Calculated properties

## tetragonal H1 Sb1 Sr2 [#123], at the lattice parameters of Sr<sub>2</sub>SbF
SevenNet-l3i5 (machine-learned potential) results
lowest Γ-point phonon frequency excluding acoustic modes (imaginary reported as negative): 49.42 cm^-1

## trigonal Ge1 Si2 [#164], +2% biaxial strain parallel to (0001)
GGA-PBEsol results
lowest Γ-point phonon frequency excluding acoustic modes (imaginary reported as negative): 66.04 cm^-1

## trigonal Hf1 S1 Se1 [#156], (0001) in-plane biaxial strain of -3.6%, no out-of-plane cell relaxation
PBE+D3(BJ) results
lowest Γ-point phonon frequency excluding acoustic modes (imaginary reported as negative): 111.5 cm^-1

## TiMo [Cmmm], +3.6% shear strain between [100] and [010]
GGA-PBEsol results
lowest Γ-point phonon frequency excluding acoustic modes (imaginary reported as negative): 174.6 cm^-1

## cubic Ge4 Sc1 Sn3 [#221]
GGA-PBE results
lowest Γ-point phonon frequency excluding acoustic modes (imaginary reported as negative): -55.46 cm^-1

## Mg4ZrN4 [P-43m], +0.5% biaxial strain in the (001) plane
GGA-PBE results
lowest Γ-point phonon frequency excluding acoustic modes (imaginary reported as negative): 201.2 cm^-1
relative permittivity ε<sub>r</sub> (electronic contribution, averaged over directions): 5.860

## monoclinic Cs1 Cu3 S2 [#12]
PET-OMat-S (machine-learned potential) results
lowest Γ-point phonon frequency excluding acoustic modes (imaginary reported as negative): 42.71 cm^-1

## Al3NP2 [P3m1], +3% biaxial strain in the (0001) plane, other dimensions held
SevenNet-l3i5+D3(BJ) (machine-learned potential) results
lowest Γ-point phonon frequency excluding acoustic modes (imaginary reported as negative): 90.20 cm^-1

## rhombohedral C2 Nb1 Ta1 [#166]
PET-OMAD-S (machine-learned potential) results
lowest Γ-point phonon frequency excluding acoustic modes (imaginary reported as negative): 97.67 cm^-1

## K2NiF4-type dicalcium silicate [#139]
GGA-PBEsol results
lowest Γ-point phonon frequency excluding acoustic modes (imaginary reported as negative): 194.8 cm^-1
relative permittivity ε<sub>r</sub> (electronic contribution, averaged over directions): 3.788
long-wavelength refractive index n<sub>∞</sub> averaged over polarisation directions: 1.946
signed birefringence (n<sub>ε</sub> − n<sub>ω</sub>): 0.009
experiment: Ca2SiO4 (larnite): refractive index 1.715 (at 589 nm, single tabulated value); Ca2SiO4 (larnite, P21/c): size of the birefringence 0.023 (at 589 nm)

## orthorhombic AlSb (aluminum antimonide) [#63]
GGA-PBEsol results
lowest Γ-point phonon frequency excluding acoustic modes (imaginary reported as negative): 65.08 cm^-1

## antifluorite Na2Se [Fm-3m], +2% biaxial strain in the (110) plane
GGA-PBEsol results
lowest Γ-point phonon frequency excluding acoustic modes (imaginary reported as negative): 144.4 cm^-1
relative permittivity ε<sub>r</sub> (electronic contribution, averaged over directions): 3.981
long-wavelength refractive index n<sub>∞</sub> averaged over polarisation directions: 1.995

## monoclinic Nb1 O8 V3 [#10]
PET-OMat-S (machine-learned potential) results
lowest Γ-point phonon frequency excluding acoustic modes (imaginary reported as negative): -106.8 cm^-1

## trigonal Ga1 In3 Se2 Te2 [#156], -4.5% [1-100] uniaxial strain, lateral dimensions fixed
r2SCAN+rVV10 results
lowest Γ-point phonon frequency excluding acoustic modes (imaginary reported as negative): 16.34 cm^-1

## hexagonal K1 P1 Zn1 [#194], +1% biaxial strain parallel to (0001)
GGA-PBE results
lowest Γ-point phonon frequency excluding acoustic modes (imaginary reported as negative): 55.68 cm^-1

## Sn2Cu [Fm-3m]
PET-OMat-S (machine-learned potential) results
lowest Γ-point phonon frequency excluding acoustic modes (imaginary reported as negative): 99.33 cm^-1

## tetragonal Se1 Te2 Zn3 [#119]
GGA-PBE results
lowest Γ-point phonon frequency excluding acoustic modes (imaginary reported as negative): 41.52 cm^-1

## orthorhombic Mo2 Nb1 Ti1 [#44]
PET-OMat-S (machine-learned potential) results
lowest Γ-point phonon frequency excluding acoustic modes (imaginary reported as negative): 161.9 cm^-1

## 3C-gallium phosphide, -1% biaxial strain parallel to (001)
GFN1-xTB (tight binding) results
lowest Γ-point phonon frequency excluding acoustic modes (imaginary reported as negative): 305.5 cm^-1

## rhombohedral Fe3 Ni3 Pt1 [#160]
EAM (force field) results
lowest Γ-point phonon frequency excluding acoustic modes (imaginary reported as negative): 39.69 cm^-1

## rock-salt CsCl [Fm-3m], +2% biaxial strain in the (001) plane
GGA-PBEsol results
lowest Γ-point phonon frequency excluding acoustic modes (imaginary reported as negative): 81.85 cm^-1
relative permittivity ε<sub>r</sub> (electronic contribution, averaged over directions): 2.452
long-wavelength refractive index n<sub>∞</sub> averaged over polarisation directions: 1.566
signed birefringence (n<sub>ε</sub> − n<sub>ω</sub>): 0.012
experiment: unstrained CsCl (Fm-3m): refractive index 1.534 (at 589 nm, 6-coordinate polymorph); unstrained CsCl (Pm-3m): electronic permittivity 2.62 (square of refractive index)

## rhombohedral Ag1 Al2 Ni1 [#160]
EAM (force field) results
remark: doubtful: it relaxed to a cell whose proportions differ from the given one's by over 8%
lowest Γ-point phonon frequency excluding acoustic modes (imaginary reported as negative): 73.43 cm^-1

## tetragonal Al1 In1 N3 Sc1 [#107]
PET-OMAD-S (machine-learned potential) results
lowest Γ-point phonon frequency excluding acoustic modes (imaginary reported as negative): -108.8 cm^-1

## cubic Cs2 F6 Pd1 [#225], at the lattice parameters of Rb<sub>2</sub>PdF<sub>6</sub>
r²SCAN results
lowest Γ-point phonon frequency excluding acoustic modes (imaginary reported as negative): 80.46 cm^-1